crystal & space group & case & functional & remark & specific surface energy [J/m^2] \\
\hline
hexagonal Ti5Sn3(11-22) surface & P63/mcm, #193 & - & r2SCAN & - & 1.57 \\
Hf3VB8 & P6/mmm & (11-28) surface & r2SCAN & - & 2.90 \\
cubic In5SnO8(311) surface & F-43m, #216 & - & r2SCAN+rVV10 & - & 0.68 \\
Mo5GeB2 & I4/mcm & (001) surface & r2SCAN & - & 2.41 \\
hexagonal InNb3S6(0001) surface & P-62m, #189 & - & r2SCAN & - & 0.18 \\
cubic Zr3Zn2AlN(111) surface & Fd-3m, #227 & - & r2SCAN & - & 1.77 \\
rhombohedral Ti5Ga2C3(01-15) surface & R-3m, #166 & - & r2SCAN & - & 2.20 \\
hexagonal Ba6CoSc2Ta3O18(10-13) surface & P-6m2, #187 & no spin & r2SCAN+rVV10 & may be polar & 1.70 \\